DFT results

Crystal, Space group, Case, Theory, Remark, Result, experiment
Ca2SSe, #166, -, PBEsol on HSE06 bands + SOC, -, "electron mobility (directional average, 300 K) 70.72 cm2/V·s; basal-plane electron mobility at 300 K 70.70 cm2/V·s; electron mobility along the c axis at 300 K 70.77 cm2/V·s; electron mobility along the stress direction at 300 K 70.77 cm2/V·s; μn (⊥ stress, avg., 300 K) 70.70 cm2/V·s; direction-averaged hole drift mobility at 300 K 37.50 cm2/V·s", -
KAlPH, P63mc, -, PBEsol on HSE06 bands + SOC, -, "electron mobility (directional average, 300 K) 89.03 cm2/V·s; basal-plane electron mobility at 300 K 115.8 cm2/V·s; electron mobility along the c axis at 300 K 35.46 cm2/V·s; direction-averaged hole drift mobility at 300 K 17.88 cm2/V·s; hole mobility perpendicular to the c axis at 300 K 26.55 cm2/V·s; hole drift mobility μp (∥ c, T = 300 K) 0.522 cm2/V·s", -
SnSi7, #121, (001) in-plane biaxial strain of -1%, PBEsol on HSE06 bands + SOC, doubtful, "electron mobility (directional average, 300 K) 1734 cm2/V·s; directionally averaged electron mobility in the plane of the applied strain at T = 300 K 1444 cm2/V·s; electron drift mobility at 300 K, perpendicular to the strain plane 2313 cm2/V·s; direction-averaged hole drift mobility at 300 K 2255 cm2/V·s; in-plane averaged hole mobility μh (strained plane, T = 300 K) 2289 cm2/V·s; hole drift mobility perpendicular to the plane of strain (T = 300 K) 2186 cm2/V·s", -
ScAlN2, #166, (0001) in-plane biaxial strain of +1%, PBEsol on HSE06 bands + SOC, -, "electron mobility (directional average, 300 K) 394.6 cm2/V·s; directionally averaged electron mobility in the plane of the applied strain at T = 300 K 435.8 cm2/V·s; electron drift mobility at 300 K, perpendicular to the strain plane 312.1 cm2/V·s", -
Sc3InN4, #65, (001) in-plane biaxial strain of +3%, PBEsol on HSE06 bands + SOC, -, "electron mobility (directional average, 300 K) 288.6 cm2/V·s; directionally averaged electron mobility in the plane of the applied strain at T = 300 K 231.7 cm2/V·s; electron drift mobility at 300 K, perpendicular to the strain plane 402.3 cm2/V·s; direction-averaged hole drift mobility at 300 K 158.2 cm2/V·s; in-plane averaged hole mobility μh (strained plane, T = 300 K) 82.69 cm2/V·s; hole drift mobility perpendicular to the plane of strain (T = 300 K) 309.2 cm2/V·s", -
zinc blende GaAs, #216, uniaxial [001] strain of +1.5%, PBEsol on HSE06 bands + SOC, -, "electron mobility (directional average, 300 K) 9738 cm2/V·s; electron mobility along the stress direction at 300 K 9514 cm2/V·s; μn (⊥ stress, avg., 300 K) 9850 cm2/V·s; direction-averaged hole drift mobility at 300 K 547.2 cm2/V·s; 300 K mobility of holes in the loading direction 407.7 cm2/V·s; mean hole mobility transverse to the applied stress at 300 K 616.9 cm2/V·s", "unstrained GaAs (cubic, F-43m): electron mobility = 8500 cm²/(V s) (300 K); unstrained GaAs (zincblende, F-43m): hole mobility = 400 cm²/(V s) (300 K, pure)"
ZnMoN2, #194, -, PBEsol on HSE06 bands + SOC, -, "electron mobility (directional average, 300 K) 94.19 cm2/V·s; basal-plane electron mobility at 300 K 84.43 cm2/V·s; electron mobility along the c axis at 300 K 113.7 cm2/V·s; direction-averaged hole drift mobility at 300 K 68.79 cm2/V·s; hole mobility perpendicular to the c axis at 300 K 69.48 cm2/V·s; hole drift mobility μp (∥ c, T = 300 K) 67.42 cm2/V·s", -
SrCa2As2, #164, -, PBEsol on HSE06 bands + SOC, -, "electron mobility (directional average, 300 K) 29.34 cm2/V·s; basal-plane electron mobility at 300 K 32.50 cm2/V·s; electron mobility along the c axis at 300 K 23.00 cm2/V·s; direction-averaged hole drift mobility at 300 K 19.43 cm2/V·s; hole mobility perpendicular to the c axis at 300 K 9.218 cm2/V·s; hole drift mobility μp (∥ c, T = 300 K) 39.84 cm2/V·s", -
TaPtGa, F-43m, -, PBEsol on HSE06 bands + SOC, -, "electron mobility (directional average, 300 K) 541.9 cm2/V·s; direction-averaged hole drift mobility at 300 K 225.9 cm2/V·s", -
GaAl2N3, #119, uniaxial [001] strain of -1.5%, PBEsol on HSE06 bands + SOC, -, "electron mobility (directional average, 300 K) 507.8 cm2/V·s; electron mobility along the stress direction at 300 K 572.2 cm2/V·s; μn (⊥ stress, avg., 300 K) 475.6 cm2/V·s; direction-averaged hole drift mobility at 300 K 35.19 cm2/V·s; 300 K mobility of holes in the loading direction 33.67 cm2/V·s; mean hole mobility transverse to the applied stress at 300 K 35.94 cm2/V·s", -
bulk Janus 3R-MoSSe, -, at a pressure of 2 GPa, PBEsol on HSE06 bands + SOC, -, "electron mobility (directional average, 300 K) 194.0 cm2/V·s; basal-plane electron mobility at 300 K 182.6 cm2/V·s; electron mobility along the c axis at 300 K 216.7 cm2/V·s; direction-averaged hole drift mobility at 300 K 268.6 cm2/V·s; hole mobility perpendicular to the c axis at 300 K 337.3 cm2/V·s; hole drift mobility μp (∥ c, T = 300 K) 131.1 cm2/V·s", -
tetragonal SiS2, #122, uniaxial [100] strain of +1%, PBEsol on HSE06 bands + SOC, -, "electron mobility (directional average, 300 K) 125.4 cm2/V·s; electron mobility along the stress direction at 300 K 113.5 cm2/V·s; μn (⊥ stress, avg., 300 K) 131.4 cm2/V·s; direction-averaged hole drift mobility at 300 K 22.72 cm2/V·s; 300 K mobility of holes in the loading direction 20.71 cm2/V·s; mean hole mobility transverse to the applied stress at 300 K 23.72 cm2/V·s", -
Mg2OS, #59, (001) in-plane biaxial strain of +0.8%, PBEsol on HSE06 bands + SOC, -, "electron mobility (directional average, 300 K) 79.33 cm2/V·s; directionally averaged electron mobility in the plane of the applied strain at T = 300 K 85.92 cm2/V·s; electron drift mobility at 300 K, perpendicular to the strain plane 66.15 cm2/V·s", -
tungstenite (WS2), #194, uniaxial [1-100] strain of +2%, PBEsol on HSE06 bands + SOC, -, "electron mobility (directional average, 300 K) 299.3 cm2/V·s; electron mobility along the stress direction at 300 K 421.4 cm2/V·s; μn (⊥ stress, avg., 300 K) 238.2 cm2/V·s; direction-averaged hole drift mobility at 300 K 1053 cm2/V·s; 300 K mobility of holes in the loading direction 1441 cm2/V·s; mean hole mobility transverse to the applied stress at 300 K 859.5 cm2/V·s", -
MgAg2SnS4, #111, -, PBEsol on HSE06 bands + SOC, -, "electron mobility (directional average, 300 K) 337.1 cm2/V·s; basal-plane electron mobility at 300 K 335.9 cm2/V·s; electron mobility along the c axis at 300 K 339.3 cm2/V·s; direction-averaged hole drift mobility at 300 K 24.15 cm2/V·s; hole mobility perpendicular to the c axis at 300 K 22.25 cm2/V·s; hole drift mobility μp (∥ c, T = 300 K) 27.96 cm2/V·s", -
Al2BP3, #156, (0001) in-plane biaxial strain of -1.5%, PBEsol on HSE06 bands + SOC, -, "electron mobility (directional average, 300 K) 474.7 cm2/V·s; directionally averaged electron mobility in the plane of the applied strain at T = 300 K 389.0 cm2/V·s; electron drift mobility at 300 K, perpendicular to the strain plane 646.0 cm2/V·s; direction-averaged hole drift mobility at 300 K 193.4 cm2/V·s; in-plane averaged hole mobility μh (strained plane, T = 300 K) 260.7 cm2/V·s; hole drift mobility perpendicular to the plane of strain (T = 300 K) 58.88 cm2/V·s", -
GeSiC2, P-6m2, -, PBEsol on HSE06 bands + SOC, -, "electron mobility (directional average, 300 K) 174.8 cm2/V·s; basal-plane electron mobility at 300 K 236.7 cm2/V·s; electron mobility along the c axis at 300 K 50.86 cm2/V·s; electron mobility along the stress direction at 300 K 236.7 cm2/V·s; μn (⊥ stress, avg., 300 K) 143.8 cm2/V·s; direction-averaged hole drift mobility at 300 K 65.42 cm2/V·s", -
GaAl2P2As, I-4m2, +3% biaxial strain in the (001) plane, PBEsol on HSE06 bands + SOC, -, "electron mobility (directional average, 300 K) 329.3 cm2/V·s; directionally averaged electron mobility in the plane of the applied strain at T = 300 K 447.2 cm2/V·s; electron drift mobility at 300 K, perpendicular to the strain plane 93.45 cm2/V·s; direction-averaged hole drift mobility at 300 K 391.6 cm2/V·s; in-plane averaged hole mobility μh (strained plane, T = 300 K) 317.9 cm2/V·s; hole drift mobility perpendicular to the plane of strain (T = 300 K) 538.9 cm2/V·s", -
rock salt CaSe, -, uniaxial [111] strain of +0.5%, PBEsol on HSE06 bands + SOC, -, "electron mobility (directional average, 300 K) 67.67 cm2/V·s; electron mobility along the stress direction at 300 K 67.34 cm2/V·s; μn (⊥ stress, avg., 300 K) 67.84 cm2/V·s; direction-averaged hole drift mobility at 300 K 38.81 cm2/V·s; 300 K mobility of holes in the loading direction 34.57 cm2/V·s; mean hole mobility transverse to the applied stress at 300 K 40.93 cm2/V·s", -
MgTe, R-3m, +0.5% biaxial strain in the (0001) plane, PBEsol on HSE06 bands + SOC, -, "electron mobility (directional average, 300 K) 100.3 cm2/V·s; directionally averaged electron mobility in the plane of the applied strain at T = 300 K 117.7 cm2/V·s; electron drift mobility at 300 K, perpendicular to the strain plane 65.40 cm2/V·s; direction-averaged hole drift mobility at 300 K 67.56 cm2/V·s; in-plane averaged hole mobility μh (strained plane, T = 300 K) 36.61 cm2/V·s; hole drift mobility perpendicular to the plane of strain (T = 300 K) 129.4 cm2/V·s", -
chalcopyrite ZnGeN2, -, (001) in-plane biaxial strain of +1%, PBEsol on HSE06 bands + SOC, -, "electron mobility (directional average, 300 K) 1084 cm2/V·s; directionally averaged electron mobility in the plane of the applied strain at T = 300 K 1052 cm2/V·s; electron drift mobility at 300 K, perpendicular to the strain plane 1148 cm2/V·s; direction-averaged hole drift mobility at 300 K 111.4 cm2/V·s; in-plane averaged hole mobility μh (strained plane, T = 300 K) 82.55 cm2/V·s; hole drift mobility perpendicular to the plane of strain (T = 300 K) 169.2 cm2/V·s", "ZnGeN2 (phase not stated): electron mobility = 17 cm²/(V s) (298 K, Hall mobility, highest among MOCVD films on sapphire, unintentional n-type 2e18-2e19 cm-3)"
LiYPtPb, #216, -, PBEsol on HSE06 bands + SOC, -, "electron mobility (directional average, 300 K) 188.6 cm2/V·s; direction-averaged hole drift mobility at 300 K 211.6 cm2/V·s", -
InAlN2, #156, uniaxial [0001] strain of -0.75%, PBEsol on HSE06 bands + SOC, -, "electron mobility (directional average, 300 K) 805.5 cm2/V·s; electron mobility along the stress direction at 300 K 723.3 cm2/V·s; μn (⊥ stress, avg., 300 K) 846.6 cm2/V·s; direction-averaged hole drift mobility at 300 K 32.29 cm2/V·s; 300 K mobility of holes in the loading direction 0.570 cm2/V·s; mean hole mobility transverse to the applied stress at 300 K 48.15 cm2/V·s", -
wurtzite SiGe, P63mc, -1.2% biaxial strain in the (0001) plane, PBEsol on HSE06 bands + SOC, doubtful, "electron mobility (directional average, 300 K) 394.5 cm2/V·s; directionally averaged electron mobility in the plane of the applied strain at T = 300 K 351.8 cm2/V·s; direction-averaged hole drift mobility at 300 K 6389 cm2/V·s; in-plane averaged hole mobility μh (strained plane, T = 300 K) 8351 cm2/V·s; hole drift mobility perpendicular to the plane of strain (T = 300 K) 2465 cm2/V·s", -